* Sn4S5Se3 (R3m), neutral Sn vacancy (next to 3 S and 3 Se), 24-atom host supercell: LDA mean outward relaxation of the nearest neighbours around the defect -0.012 Å, largest host-atom relaxation distance 0.173 Å
* BeLiAs (P4/nmm), neutral Be vacancy, 48-atom host supercell: GGA-PBE mean outward relaxation of the nearest neighbours around the defect 0.023 Å, largest host-atom relaxation distance 0.176 Å
* TaSiC2 (P3m1), neutral Ta vacancy (site 2 of 3), 36-atom cell: LDA mean outward relaxation of the nearest neighbours around the defect 0.020 Å, largest host-atom relaxation distance 0.089 Å
* stannite SnHgCu2Se4, neutral Se on the Sn site, 32-atom host supercell: GGA-PBEsol mean outward relaxation of the nearest neighbours around the defect 0.023 Å, largest host-atom relaxation distance 0.108 Å
* Sb2SeTe2 (P1), neutral Te-on-Se antisite (6-fold site), 30-atom cell: r2SCAN+D3(BJ) mean outward relaxation of the nearest neighbours around the defect 0.083 Å, largest host-atom relaxation distance 0.125 Å
* LiPSe2 (Cc), neutral Se vacancy (2-fold site), under +2.4% of biaxial strain in the (100) plane (on the ordered crystal's own axes), 32-atom cell: GGA-PBE mean outward relaxation of the nearest neighbours around the defect -0.607 Å, largest host-atom relaxation distance 1.377 Å
* Ga2InSc3N6 (Cm), neutral N vacancy (site 2 of 6), 24-atom host supercell: GGA-PBEsol mean outward relaxation of the nearest neighbours around the defect 0.027 Å, largest host-atom relaxation distance 0.138 Å
* ScYN2 (P3m1), neutral N vacancy (site 1 of 6), 36-atom host supercell: GGA-PBEsol mean outward relaxation of the nearest neighbours around the defect 0.112 Å, largest host-atom relaxation distance 0.143 Å
* C54 TiSi2 (Fddd), neutral Si vacancy, 36-atom cell: GGA-PBEsol mean outward relaxation of the nearest neighbours around the defect -0.025 Å, largest host-atom relaxation distance 0.110 Å
* Ti2ZrHfO8 (I-4m2), neutral Zr on the Ti site (site 2 of 2), 36-atom host supercell: GGA-PBE mean outward relaxation of the nearest neighbours around the defect 0.105 Å, largest host-atom relaxation distance 0.116 Å
* Sc6AlInN8 (P2/m), neutral Sc vacancy (site 1 of 4), 32-atom cell: GGA-PBE mean outward relaxation of the nearest neighbours around the defect 0.132 Å, largest host-atom relaxation distance 0.134 Å
* Zn3S2Se (Cm), neutral S vacancy (site 4 of 4), 36-atom host supercell: GGA-PBEsol mean outward relaxation of the nearest neighbours around the defect -0.234 Å, largest host-atom relaxation distance 0.562 Å
* Hf2Al4C5 (R-3m), neutral C vacancy (next to 6 Hf), 33-atom host supercell: GGA-PBE mean outward relaxation of the nearest neighbours around the defect 0.112 Å, largest host-atom relaxation distance 0.117 Å
* zinc blende ZnS (F-43m), neutral Zn vacancy, 32-atom cell: LDA mean outward relaxation of the nearest neighbours around the defect -0.107 Å, largest host-atom relaxation distance 0.107 Å
* omega-Zr (P6/mmm), neutral Zr vacancy (14-fold site), 36-atom cell: GGA-PBE mean outward relaxation of the nearest neighbours around the defect 0.001 Å, largest host-atom relaxation distance 0.029 Å
* ScCd3 (P63/mmc), neutral Cd vacancy, 24-atom cell: r²SCAN mean outward relaxation of the nearest neighbours around the defect -0.038 Å, largest host-atom relaxation distance 0.070 Å
* InGaN2 (P-4m2), neutral N-on-Ga antisite, 32-atom cell: GGA-PBEsol mean outward relaxation of the nearest neighbours around the defect 0.119 Å, largest host-atom relaxation distance 0.378 Å
* NbTaC (P3m1), neutral Ta vacancy, 27-atom host supercell: r²SCAN mean outward relaxation of the nearest neighbours around the defect 0.094 Å, largest host-atom relaxation distance 0.094 Å
* SnSiC2 (P63mc), neutral Si vacancy, 32-atom host supercell: GGA-PBE (remark: doubtful: the cell, or its vacuum, may be too small for this result) mean outward relaxation of the nearest neighbours around the defect 0.237 Å, largest host-atom relaxation distance 1.034 Å
* GeSi5C5Sn (Cm), neutral Si vacancy (site 5 of 5), 36-atom host supercell: GGA-PBEsol mean outward relaxation of the nearest neighbours around the defect 0.026 Å, largest host-atom relaxation distance 1.791 Å
* ScMg (R-3m), neutral Mg vacancy, 32-atom host supercell: GGA-PBEsol mean outward relaxation of the nearest neighbours around the defect -0.018 Å, largest host-atom relaxation distance 0.021 Å
* Al2In2PAs3 (R3m), neutral P vacancy, 32-atom host supercell: LDA mean outward relaxation of the nearest neighbours around the defect -0.131 Å, largest host-atom relaxation distance 0.898 Å
* GeBi2Sb2Te7 (P3m1), neutral Te vacancy (site 5 of 7), 36-atom host supercell: rev-vdW-DF2 mean outward relaxation of the nearest neighbours around the defect -0.060 Å, largest host-atom relaxation distance 0.371 Å
* monoclinic NbAlO4, neutral O vacancy (site 1 of 4), 36-atom host supercell: GGA-PBE mean outward relaxation of the nearest neighbours around the defect -0.019 Å, largest host-atom relaxation distance 0.146 Å